First-principles data

Sr2Ag2SeTeF2 (Cmm2) by r2SCAN+D3(BJ)-ATM+SOC (remark: doubtful: it includes the strain energy of another functional's geometry) → energy relative to the P4mm order 2.317 meV/atom